First-principles data

orthorhombic MnAl6 (No. 63); r2SCAN; transport spin polarisation Pt (negative for minority spin) 0.00 %; lowest plasma frequency ωp along any direction 2.78 eV; plasma frequency maximized over polarization directions 3.52 eV; ρλ 24.3 10⁻¹⁶ Ω m²; best-axis resistivity scaling figure of merit ρ0 × λ 19.9 10⁻¹⁶ Ω m²; highest ρλ among the transport axes 28.4 10⁻¹⁶ Ω m²
orthorhombic LaRh3Si2 (No. 74); r2SCAN; transport spin polarisation Pt (negative for minority spin) 0.00 %; lowest plasma frequency ωp along any direction 2.03 eV; plasma frequency maximized over polarization directions 3.34 eV; ρλ 39.9 10⁻¹⁶ Ω m²; best-axis resistivity scaling figure of merit ρ0 × λ 27.6 10⁻¹⁶ Ω m²; highest ρλ among the transport axes 59.7 10⁻¹⁶ Ω m²
NdPt3Cu2 (P6/mmm); r2SCAN; transport spin polarisation Pt (negative for minority spin) 0.00 %; lowest plasma frequency ωp along any direction 4.04 eV; plasma frequency maximized over polarization directions 5.21 eV; ρλ 13.9 10⁻¹⁶ Ω m²; best-axis resistivity scaling figure of merit ρ0 × λ 11.0 10⁻¹⁶ Ω m²; highest ρλ among the transport axes 16.1 10⁻¹⁶ Ω m²
orthorhombic Ni2Si (No. 62); r2SCAN; transport spin polarisation Pt (negative for minority spin) 0.00 %; lowest plasma frequency ωp along any direction 4.16 eV; plasma frequency maximized over polarization directions 4.51 eV; ρλ 11.6 10⁻¹⁶ Ω m²; best-axis resistivity scaling figure of merit ρ0 × λ 10.5 10⁻¹⁶ Ω m²; highest ρλ among the transport axes 12.9 10⁻¹⁶ Ω m²